Calculated properties

DFT-r2SCAN run on Al2FeIr2NiTi2 (#115) finished: DOS near E_F (about ±0.2 eV) = 0.373 states/eV per atom
optB88-vdW run on AgInLaSr (#99), constrained to the SrMgLaIn lattice finished: DOS near E_F (about ±0.2 eV) = 0.849 states/eV per atom
TM run on Nb2Pt (I4/mcm), on the lattice of Nb2Co finished: DOS near E_F (about ±0.2 eV) = 0.899 states/eV per atom
DFT (LDA) run on RhPt (R-3m) finished: DOS near E_F (about ±0.2 eV) = 1.627 states/eV per atom, Fermi-surface average of v_F = 4.401 10⁵ m/s, polarization-averaged intraband plasma energy = 8.902 eV, in-plane Drude plasma frequency = 8.712 eV, Drude ħω_p (c-axis component) = 9.270 eV, orientation-averaged ρλ product = 3.424 10⁻¹⁶ Ω m²
DFT-PBEsol run on ScTiW4 (#216) finished: DOS near E_F (about ±0.2 eV) = 0.721 states/eV per atom, G_H = 82.07 GPa, polycrystalline Young's modulus (Hill) = 218.0 GPa, c11 = 296.7 GPa, c12 = 168.8 GPa, c44 = 96.94 GPa
rVV10 run on NbPd2 (#71) finished: DOS near E_F (about ±0.2 eV) = 0.664 states/eV per atom, Fermi-surface average of v_F = 5.063 10⁵ m/s
LDA (VWN) run on BiInO2 (#194), biaxially strained by -3.6% in the (11-20) plane finished: DOS near E_F (about ±0.2 eV) = 0.149 states/eV per atom
AM05 run on GeIn (#123) finished: DOS near E_F (about ±0.2 eV) = 0.477 states/eV per atom, Fermi-surface average of v_F = 12.45 10⁵ m/s
DFT-HSE06 run on MoPt2 (#139), constrained to the TaPt2 lattice finished: DOS near E_F (about ±0.2 eV) = 0.381 states/eV per atom, Fermi-surface average of v_F = 2.817 10⁵ m/s
DFT-PBEsol run on C2MoSiTa2 (#107) finished: DOS near E_F (about ±0.2 eV) = 0.478 states/eV per atom, G_H = 120.7 GPa, polycrystalline Young's modulus (Hill) = 307.4 GPa, c11 = 430.9 GPa, c12 = 192.1 GPa, c13 = 111.2 GPa
DFT (LDA) run on La2PdZnAs2O2 (P-4m2), +2.4% biaxial strain in the (110) plane finished: DOS near E_F (about ±0.2 eV) = 0.476 states/eV per atom
DFT-PBEsol run on WC-type molybdenum mononitride, shear strain of +0.75% between the [1-100] and [11-20] directions finished: DOS near E_F (about ±0.2 eV) = 0.531 states/eV per atom, Fermi-surface average of v_F = 6.422 10⁵ m/s, energy difference ΔE with respect to the unstrained lattice = 0.403 meV atom⁻¹, shear stress component = 1.750 GPa